Calculated properties

crystal; symmetry; system; theory; remark; result
polar o-HfO2 with 6.25% of the cations replaced by Pr and 1.56% of the O sites left vacant as compensation; -; stress-free, one quasi-random Hf30Pr2O63 cell; PBEsol; not checked against measurements; "a lattice parameter 5.256 Å; lattice constant b 5.042 Å; c-axis length 5.082 Å"
thermal ALD of Rh on Rh(111) from Rh(CH2CHCHCH2)Cp, then CH3CH2I, then H2; -; doses: 10 Pa for 2 s then 100 Pa for 10 s then 100 Pa for 10 s, with 5 s purges; a mean-field microkinetic model on optB88-vdW//rev-vdW-DF2 (worse than guessing on published processes); "this model missed its lab check; the precursor already loosens a ligand as it lands; the model has no sink for the precursor's carbon, so any that stays limits growth; no sign that the precursor is stable"; highest temperature of the ALD window, scanned from 50 to 400 °C 400 °C
cubic diamond (C); -; substitutional Al (Al_{C}), charge 0, spin 1/2, about C3v symmetry, nucleus: Al with 4 C at 1.77 to 1.84 Å, part of the defect, 1.84 Å from the atom with the most spin; r2SCAN on HSE06 geometries; the isotropic part lacks core polarization; "²⁷Al isotropic hyperfine coupling constant -19.2 MHz; ²⁷Al anisotropic hyperfine constant b (A∥ = a + 2b) 18.3 MHz"
initially bare monoclinic HfO2(-111), after adsorbing 6.9 HF per nm²; -; removal of one surface atom as HfF4(g), 1.31 nm² cell; RPBE//r2SCAN+rVV10; "not checked against measurements; a rebuilt layer, which a real surface needn't reach; an upper bound"; lowest-energy removal cost among the sites examined, any ligands taken off the surface 3.42 eV
NH2/NH-terminated amorphous Si3N4 (4.3 NH2/nm², 4.3 NH/nm²); -; "reaction N-H* + Hf(NO3)4 → N-Hf(NO3)3* + HNO3 at a full inhibitor layer of acetic acid (bound by AcOH + NH2* → C2H3O2* + NH3; 4.3 per nm²), less one molecule per cell,, 1.16 nm² cell"; optB88-vdW//r2SCAN+rVV10; "not checked against measurements; its edge-sharing tetrahedra may be unusually reactive; one patch of a glass that a learned potential made; the slab has a lower form"; "transition-state energy relative to the separated reactants -0.20 eV; activation barrier relative to the adsorbed state 1.31 eV; transition-state energy difference between the inhibited and uninhibited surfaces (inhibited − uninhibited, each at its best site) 0.62 eV; reaction energy from the separated reactants to the adsorbed products -1.04 eV; reaction energy including product desorption, relative to the separated reactants -0.40 eV"
(2×2)-O_hcp/Ru(0001) at θ_O = 0.25; -; "Cl atom (bonded to 3 Ru of the surface; one of 2 alike) of reacted Si(nPr)Cl3 (split into C3H7ClSi (on O and Ru) and 2 × Cl (on Ru)), coverage 0.99 per nm²"; r2SCAN ΔSCF on r2SCAN+rVV10 geometries; "not checked against measurements; other products may be lower"; "core-level Cl 2p3/2 binding-energy shift (relative to Cl bonded to Si in gaseous Si(nPr)Cl3, after adding the adsorbate-free surface's work function) -2.47 eV; initial-state part of the Cl 2p3/2 shift (relative to Cl bonded to Si in gaseous Si(nPr)Cl3, after adding the adsorbate-free surface's work function) 0.91 eV; final-state (screening) part of the Cl 2p3/2 shift (relative to Cl bonded to Si in gaseous Si(nPr)Cl3, after adding the adsorbate-free surface's work function) -3.38 eV"
removal of one neutral NH2 fragment from the free Mo(NH2)3⁻ ion to leave Mo(NH2)2⁻; -; -; ωB97M-V//ωB97X-D3(BJ); not checked against measurements; reaction energy for dissociation at 0 K 3.33 eV
diamond cubic Si; Fd-3m; C on Si's site next to interstitial C, charge -1, spin 1/2, about C2v symmetry, nucleus: Si with 4 Si at 2.35 to 2.36 Å, 9.24 Å from the atom with the most spin, mean of 4 alike; r2SCAN on HSE06 geometries; -; integrated spin magnetization in the atom's Voronoi volume 0.002 electrons
amorphous SiO2 with 4.1 OH/nm²; -; "reaction [C4H9O3P]H* + Hf(NEtMe)4 → [C4H9O3P]Hf(NEtMe)3* + HNEtMe (Hf(NEtMe)4 = tetrakis(ethylmethylamido)hafnium) at a full inhibitor layer of butylphosphonic acid (bound by BuPO3H2 + OH* → PC4H10O3* + H2O; 3.4 per nm²), 1.45 nm² cell, gas at 10 Pa"; transition-state theory on rev-vdW-DF2//r2SCAN+rVV10; "not checked against measurements; a chelated product may be lower; from a constrained structure, not a true saddle; one patch of a glass that a learned potential made; the slab has a lower form; the top may be a constrained point on the way into the layer; with estimated vibrations"; "log10(r_net / s⁻¹) per site at 150 °C, competing reactions neglected -9.8; log10(r_net / s⁻¹) per site at 250 °C, competing reactions neglected -9.4; log10(r_net / s⁻¹) per site at 350 °C, competing reactions neglected -9.0"
non-crystalline InGaZnO4; -; "In atom (bonded to 6 O; to 5 O without the defect; 3.39 Å from the defect) at interstitial H (charge +1; as a hydroxyl; nearest metals Ga at 2.4 Å, Zn at 2.5 Å, Zn at 2.7 Å, Zn at 2.8 Å and Ga at 2.9 Å)"; LAK on r2SCAN geometries; "such values missed their lab check, which had only other elements; a learned potential made the glass; includes a lasting rearrangement of the glass"; nuclear quadrupole interaction constant C_Q(¹¹⁵In) 256 MHz
the reaction H2* → 2 H* on Ir(111) precovered with 2.5 (MeCp) per nm²; -; 1.61 nm² cell; harmonic transition-state theory on RPBE//rev-vdW-DF2; the saddle is mainly another motion than the bond's breaking; "log10 k_fwd (s⁻¹) at 200 °C 4.3; log10 k_fwd (s⁻¹) at 300 °C 5.4; log10 k_fwd (s⁻¹) at 400 °C 6.2; log10 k_b (s⁻¹ per site, unit coverages) at 300 °C 4.7; log10(reaction probability per collision from the gas) at 300 °C, site blocking by the layer ignored -7.3"
non-crystalline In–Ga–Zn oxide with [In]:[Ga]:[Zn] = 5:1:3; -; Zn atom (bonded to 4 O at 1.95 to 2.05 Å), defect-free, quenched sample 1; r2SCAN; "such values missed their lab check; a learned potential made the glass"; "⁶⁷Zn C_Q 17.3 MHz; EFG asymmetry parameter η 0.43"
gas-phase reaction BF3(NH2Me) → BF3 + MeNH2; -; -; a collision-limit estimate on r2SCAN-D4//PBE0-D3(BJ); not checked against measurements; "upper bound on log10(k∞/s⁻¹) at 200 °C 6.2; upper bound on log10(k∞/s⁻¹) at 300 °C 8.3; upper bound on log10(k∞/s⁻¹) at 400 °C 9.7"
the aqueous cleavage of the In-O bond of [In(OH)3-OSi(OH)3]⁻ (a cluster model of a silicate of In) by HCl; -; 3 further explicit waters, etchant at 1 mol/L, its parts already together, an alternative to the lowest path found, a path on which the metal first binds the new group; LC-ωPBE-D3(BJ)/SMD//B3LYP-D4; "this method missed its lab check; the metal has fewer neighbors than in many solids, so may react far more easily than its film; the metal may hold too few waters; ωB97M-V's barriers on metals are below measured ones; forms with a further bridge, which can be much lower, were left out"; largest free energy barrier at 25 °C measured from the reactants or any preceding minimum 36.3 kJ mol⁻¹
gas-phase ion-pair formation e⁻ + SiMe2(NC4H8) → SiMe(NC4H8)⁺ + CH3⁻ + e⁻; -; ligand: pyrrolidino; B2GP-PLYP-D3(BJ)//ωB97X-D3(BJ); not checked against measurements; minimum energy thermochemically required for the reaction at 0 K 9.38 eV
gas-phase reaction La(NMe2)3 → La(NMe2)2 + NMe2; -; -; a collision-limit estimate on CCSD(T)//PBE0-D3(BJ); not checked against measurements; "upper bound on log10(k∞/s⁻¹) at 200 °C -16.9; upper bound on log10(k∞/s⁻¹) at 300 °C -10.5; upper bound on log10(k∞/s⁻¹) at 400 °C -6.0"
amorphous In-Ga-Zn oxide (In:Ga:Zn = 3:1:2); -; "In atom (with a share of the trapped electrons; neighbours O at 2.10, 2.19, 2.20 and 2.37 Å; nearest metal In at 2.96 Å; 2.75 Å from the defect) at interstitial H (charge -1; as a hydroxyl; nearest metals In at 2.7 Å, In at 2.8 Å, In at 2.8 Å, Ga at 2.9 Å and Zn at 3.3 Å)"; LAK ΔSCF on r2SCAN geometries; "not checked against measurements; a learned potential made the glass; it may ionize in a larger cell; metals trap two of the electrons, and in HSE06 such forms are almost never as stable as charge +1; without the cell's charged background, about 0.2 eV higher per unit of positive charge"; indium 3d core-level binding energy minus its mean value in the film without defects -0.57 eV
second activated complex formed as H3PO4 splits the gallium–arsenic bond of Ga(OH)2(H2O)-AsH2 (a cluster mimicking GaAs) in aqueous solution; -; "2 further explicit waters, etchant at 1 mol/L, a path on which the metal first binds the new group; at this point: 2 H transfers"; B3LYP-D4/C-PCM; -; "d(Ga–As) for the bond to the leaving group 2.420 Å; magnitude of the imaginary frequency ν‡ 1025 cm⁻¹"
gas-phase reaction PMe2(NEtMe) → PMe2 + NEtMe; -; -; r2SCAN-D4//PBE0-D3(BJ); not checked against measurements; bond dissociation enthalpy at 298 K 256.1 kJ mol⁻¹
wurtzite Al0.67Sc0.33N with Y on 12.5% of the cation sites; -; stress-free, one quasi-random Al26Sc16Y6N48 cell, uniform polarization reversal through the layered hexagonal structure; LDA; -; switched charge density along c divided by two (P_s) 90.5 μC cm⁻²
O on N's site in a stack of monoclinic HfO2(001) between TaN(001) electrodes; -; 4.3 Å inside the electrode from interface 1, at a site bonded to 6 Ta, 7.5×10¹³ per cm²; LAK; "one site in one model; includes a wider rearrangement of the stack; only its sign was checked against measurements"; shift in electron barrier height (positive if the EWF increases) -0.02 eV
Ge(100)-(2×1), with one H on each dimer atom; -; "band of the skeletal bend at Ge bonded to three Ge and N (mixed with the torsion of CH3 bonded to N; motion of the slab's own bonds; one mode per cell) at the reacting site after the step Ge-H* + SiMe3(NMe2) → Ge-NMe2* + SiHMe3, 1.3 nm² cell"; rev-vdW-DF2; "not checked against measurements; the product may have lower forms"; absolute IR intensity A per cell (E-field perpendicular to the surface) 0.1 km/mol
clean Cu(111); -; "HfCl4 adsorbed on a full inhibitor layer of butylamine (bound by BuNH2 → C4H10N* + ½ H2; 6.1 per nm²), less one molecule per cell,, 1.48 nm² cell, gas at 10 Pa"; transition-state theory on r2SCAN+rVV10; "not checked against measurements; the adsorbed precursor has a lower state, perhaps behind a barrier; with estimated vibrations"; log10 of the fractional coverage of physisorbed or chemisorbed intact molecules in equilibrium with the gas at 250 °C, not counting reactions -9.0
gas-phase ion-pair formation e⁻ + CuCp(NH3) → Cu(NH3)⁺ + Cp⁻ + e⁻; -; -; ωB97M-V//ωB97X-D3(BJ); not checked against measurements; minimum energy thermochemically required for the reaction at 0 K 7.17 eV